r2SCAN+rVV10 predicts that the ligand transfer F* + GeCl4 → Cl* + GeFCl3, which hands Cl to a top Ga atom (originally bonded to 5 F) on GaF$_3$(01$\bar{1}$2) (5-fold-coordinated site) (simulation cell with a 2.01 nm² cross-section parallel to the surface) (remark: not checked against measurements; the ligand ends on another atom) has a reaction energy from the most stable bound state found to the separated products of 1.27 eV.